Calculated properties

## RbKBaSnI6 (space group R3, #146)
HSE06 results
elastic constant C33: 14.67 GPa
elastic constant C44: 5.87 GPa
highest zone-centre vibration of the computed cell: 103.3 cm⁻¹
energy of mixing from K2BaSnI6 and Rb2BaSnI6 in the R3 structure: 1.369 meV/atom
Poisson's ratio (Hill average): 0.359
longitudinal speed of sound in a polycrystal: 2.264 km/s

## La4N3 (space group I4/mmm)
PBEsol results
elastic constant C33: 189.3 GPa
elastic constant C44: 51.44 GPa
Poisson's ratio (Hill average): 0.254
longitudinal speed of sound in a polycrystal: 5.000 km/s
transverse speed of sound in a polycrystal: 2.873 km/s
elastic Debye temperature: 348.0 K

## Hf2Ti3Ir (space group R-3m)
HSE06 results
elastic constant C33: 234.4 GPa
elastic constant C44: 53.64 GPa
Poisson's ratio (Hill average): 0.328
longitudinal speed of sound in a polycrystal: 4.619 km/s
transverse speed of sound in a polycrystal: 2.335 km/s
elastic Debye temperature: 297.1 K

## In5As2Sb3 (space group R3m, #160)
PBEsol results
elastic constant C33: 87.07 GPa
elastic constant C44: 19.62 GPa
Poisson's ratio (Hill average): 0.298
Vickers hardness (empirical estimate): 3.291 GPa
longitudinal speed of sound in a polycrystal: 3.665 km/s
transverse speed of sound in a polycrystal: 1.964 km/s

## Ir3Ga2Al (space group P4/mmm, #123)
r2SCAN results
elastic constant C33: 321.5 GPa
elastic constant C44: 85.32 GPa
Poisson's ratio (Hill average): 0.361
longitudinal speed of sound in a polycrystal: 4.812 km/s
transverse speed of sound in a polycrystal: 2.241 km/s
elastic Debye temperature: 314.0 K

## Sn2S2SeTe (space group P3m1, #156)
rVV10 results
elastic constant C33: 32.44 GPa
elastic constant C44: 7.71 GPa
Poisson's ratio (Hill average): 0.327

## Ca3Be2Cu2As4 (space group P-3m1, #164)
PBEsol results
elastic constant C33: 103.7 GPa
elastic constant C44: 37.91 GPa
Poisson's ratio (Hill average): 0.244
longitudinal speed of sound in a polycrystal: 5.388 km/s
transverse speed of sound in a polycrystal: 3.135 km/s
elastic Debye temperature: 390.8 K

## YBi3Se4F4 (space group P3m1, #156)
rVV10 results
elastic constant C33: 17.78 GPa
elastic constant C44: 14.22 GPa
highest zone-centre vibration of the computed cell: 373.9 cm⁻¹
energy of mixing from BiSeF and YSeF in the P3m1 structure: -18.64 meV/atom
Poisson's ratio (Hill average): 0.276
longitudinal speed of sound in a polycrystal: 2.700 km/s

## TaW2N3 (space group R32, #155)
PBEsol results
elastic constant C33: 780.8 GPa
elastic constant C44: 171.8 GPa
Poisson's ratio (Hill average): 0.274
longitudinal speed of sound in a polycrystal: 6.487 km/s
transverse speed of sound in a polycrystal: 3.622 km/s
elastic Debye temperature: 552.2 K

## Ru4PdSi5 (space group P4/mmm, #123)
PBEsol results
elastic constant C33: 360.7 GPa
elastic constant C44: 78.68 GPa
Poisson's ratio (Hill average): 0.326
longitudinal speed of sound in a polycrystal: 6.681 km/s
transverse speed of sound in a polycrystal: 3.398 km/s
elastic Debye temperature: 487.1 K

## ZrV2N3 (space group R32, #155)
PBEsol results
elastic constant C33: 660.1 GPa
elastic constant C44: 145.3 GPa
Poisson's ratio (Hill average): 0.268
longitudinal speed of sound in a polycrystal: 8.787 km/s
transverse speed of sound in a polycrystal: 4.945 km/s
elastic Debye temperature: 774.2 K

## ScGa3N3As (space group P3m1, #156)
PBEsol results
elastic constant C33: 189.8 GPa
elastic constant C44: 46.34 GPa
Poisson's ratio (Hill average): 0.326
longitudinal speed of sound in a polycrystal: 5.977 km/s
transverse speed of sound in a polycrystal: 3.035 km/s
elastic Debye temperature: 415.2 K

## Pd2Zn3 (space group R-3m)
PBEsol results
elastic constant C33: 218.2 GPa
elastic constant C44: 39.94 GPa
Poisson's ratio (Hill average): 0.367
longitudinal speed of sound in a polycrystal: 4.511 km/s
transverse speed of sound in a polycrystal: 2.067 km/s
elastic Debye temperature: 288.9 K

## TiMoS4 (space group R3m)
rVV10 results
elastic constant C33: 50.54 GPa
elastic constant C44: 10.86 GPa
Poisson's ratio (Hill average): 0.272

## FeTaCSe2 (space group P3m1, #156)
rVV10 results
elastic constant C33: 63.22 GPa
elastic constant C44: 13.88 GPa
Poisson's ratio (Hill average): 0.273

## Y2ScCu3 (space group P4/mmm, #123)
PBEsol results
elastic constant C33: 130.9 GPa
elastic constant C44: 41.45 GPa
Drude plasma energy (mean over directions): 4.856 eV
Drude plasma energy (in the basal plane): 5.082 eV
Drude plasma energy (along c): 4.369 eV
resistivity times mean free path, ρλ (mean over directions): 11.35 10⁻¹⁶ Ω m²